First-principles data

Cl-for-OH exchanged (6.9 nm⁻²) reconstructed amorphous InGaZnO4 with OH, recoil ejection of ZnCl from the surface, outward-normal kick to the whole ZnCl group incl. shared ligands, 3 Zn-O, 1 Zn-Cl and 2 Cl-Zn bonds to the surface, Zn 1.70 Å below the highest atom, 1.16 nm² cell, 0 K | r2SCAN molecular dynamics (remark: not checked against measurements; a learned potential made the glass) | estimated final outward KE of escaped ZnCl following a recoil of 13.2 eV: 0.68 eV